Formula & Case & Theory & Remark & Core-level N 1s binding-energy shift (relative to N bonded to 2 C and Si in gaseous SiH(NMe2)3) [eV] \\
\hline
amorphous SiO2 with 4.1 OH per nm² & N atom (in C4H13N2Si; bonded to 2 C and Si; accepting an H bond from O) of the adsorbed product of the step O-H* + SiH(NMe2)3 → O-SiH(NMe2)2* + HNMe2, coverage 0.69 per nm² & PBEsol ΔSCF on r2SCAN+rVV10 geometries & not checked against measurements; one small patch, and a learned potential made the glass; the surface is metastable, as it has a lower form; the product may have lower forms & 0.82 \\